When Mo(CH2CHCH2)Cp(CO)2 adsorbed on Mo(110) precovered with 11.4 H per nm² (1.75 nm² cell) is calculated with r2SCAN+rVV10//rev-vdW-DF2 (remark: the same calculation in rev-vdW-DF2 missed its lab check on clean surfaces; an adsorbed state may be short-lived; it may split as it lands), the adsorption energy relative to that on the clean surface (positive = destabilized) is 1.88 eV.
When RuO4 on O-precovered Ru(10-15) (8.9 O/nm²) (slab cell with a surface area of 1.35 nm²) is calculated with optB88-vdW//rev-vdW-DF2 (remark: the same calculation in rev-vdW-DF2 missed its lab check on clean surfaces; the layer rearranges into a higher form than its reference, and a lower one may exist; it may split as it lands; the search may have missed a lower arrangement of the layer), the adsorption energy relative to that on the clean surface (positive = destabilized) is 2.77 eV.